First-principles data

With HISS, we obtain for RbKNaP (space group #186) a min. optical phonon freq. at Γ (imag. as negative) of 52.99 cm-1.

With PET-MAD-S 1.6 (machine-learned potential), we obtain for Cs2H2S (space group #15) a min. optical phonon freq. at Γ (imag. as negative) of 26.79 cm-1.

With r2SCAN, we obtain for Sb4O7 (space group #2) a min. optical phonon freq. at Γ (imag. as negative) of 33.57 cm-1, an average high-frequency dielectric constant of 4.833 and an orientationally averaged refractive index in the long-wavelength limit of 2.198.

Calculations on Ti2MoB6 (space group #191) with PBEsol yield a min. optical phonon freq. at Γ (imag. as negative) of 259.9 cm-1, a phonon contribution to the basal-plane electrical resistivity at room temperature of 11.63 μΩ·cm, a c-axis ρ_e-ph at room temperature of 11.66 μΩ·cm, a λ_ep of 0.487 and a 300 K electron mean free path of 9.047 nm.

With r2SCAN+D3(BJ), we obtain for hexagonal Sb2Te (space group P-3m1) (+3% biaxial strain in the (0001) plane, other dimensions held) a min. optical phonon freq. at Γ (imag. as negative) of 18.46 cm-1.

With r2SCAN, we obtain for Au2InGaO4 (space group #58) a min. optical phonon freq. at Γ (imag. as negative) of 39.05 cm-1, a directionally averaged lattice thermal conductivity κ_L at room temperature of 13.32 W/m·K and an isotropic average of the lattice thermal conductivity tensor at room temperature in the absence of isotopic disorder of 13.35 W/m·K.

With r2SCAN, we obtain for Fe2Pt3Co (space group #12) a min. optical phonon freq. at Γ (imag. as negative) of 80.55 cm-1.

With PBEsol, we obtain for Mg2Se3O (space group #4) (with the lattice vectors of Mg2S3O) a min. optical phonon freq. at Γ (imag. as negative) of 55.86 cm-1.

With HSE06, we obtain for stannite Cu2ZnGeS4 (+2.4% axial strain in the [001] direction) a min. optical phonon freq. at Γ (imag. as negative) of 82.41 cm-1.

Calculations on Ba2Bi2O2Se3 (space group #12) with r2SCAN yield a min. optical phonon freq. at Γ (imag. as negative) of 47.93 cm-1, an average high-frequency dielectric constant of 7.931 and an orientationally averaged refractive index in the long-wavelength limit of 2.816.

Calculations on CsK4CuO2Se (space group #123) with MACE-MPA-0 (machine-learned potential) yield a min. optical phonon freq. at Γ (imag. as negative) of 41.12 cm-1.

Calculations on Cu4P (space group I4/m) with SOGGA yield a min. optical phonon freq. at Γ (imag. as negative) of 118.3 cm-1.

Calculations on Ti2TaNi (space group #123) with r2SCAN yield a min. optical phonon freq. at Γ (imag. as negative) of 89.80 cm-1.

With PBEsol, we obtain for Tl2PBi (space group #122) a min. optical phonon freq. at Γ (imag. as negative) of 11.35 cm-1.

With HSE06, we obtain for YFe2Ga2C (space group #123) (under biaxial strain of +1.5% in the (001) plane) a min. optical phonon freq. at Γ (imag. as negative) of 131.9 cm-1.

Calculations on Nb3CN2 (space group Amm2) with HSE06 yield a min. optical phonon freq. at Γ (imag. as negative) of 185.1 cm-1.

With HSE06, we obtain for LaRhSn3 (space group #107) a min. optical phonon freq. at Γ (imag. as negative) of 72.25 cm-1.

Calculations on ZrIrNiSi2 (space group #119) with HSE06 yield a min. optical phonon freq. at Γ (imag. as negative) of 137.4 cm-1.

Calculations on alpha-BaZrP2O8 (space group C2/m) with r2SCAN+D3(BJ) yield a min. optical phonon freq. at Γ (imag. as negative) of 43.04 cm-1, an average high-frequency dielectric constant of 2.911 and an orientationally averaged refractive index in the long-wavelength limit of 1.706.

With LDA, we obtain for L12 PtPd3 (under biaxial strain of -1% in the (001) plane) a min. optical phonon freq. at Γ (imag. as negative) of 144.0 cm-1.

Calculations on pyrite-type GeN2 (space group Pa-3) with r2SCAN+D3(BJ) yield a min. optical phonon freq. at Γ (imag. as negative) of 228.9 cm-1, an average high-frequency dielectric constant of 6.618, an orientationally averaged refractive index in the long-wavelength limit of 2.573 and a refractive index difference n_e − n_o of 0.000.

With PBEsol, we obtain for Al6N5P (space group #157) (under biaxial strain of -1.2% in the (0001) plane) a min. optical phonon freq. at Γ (imag. as negative) of 193.1 cm-1, a directionally averaged lattice thermal conductivity κ_L at room temperature of 75.90 W/m·K, a phonon thermal conductivity perpendicular to the c-axis at room temperature of 73.91 W/m·K, a lattice thermal conductivity in the c direction at room temperature of 79.89 W/m·K and an isotropic average of the lattice thermal conductivity tensor at room temperature in the absence of isotopic disorder of 75.93 W/m·K.

Calculations on Heusler Co2MnGa (space group Fm-3m) (-1% biaxial strain in the (111) plane) with PBEsol yield a min. optical phonon freq. at Γ (imag. as negative) of 233.2 cm-1.

With r2SCAN, we obtain for CsAgCl2 (space group #166) a min. optical phonon freq. at Γ (imag. as negative) of 51.40 cm-1.